Crystal; Symmetry; Functional; Remark; Enthalpy of mixing ΔH_mix from the C2/m end members TiMo2SnS8 and TiW2SnS8 [meV per atom]
SnWMoTiS8; P-1; PBE; doubtful: the cell and its end members may not have kept one structure; -1.754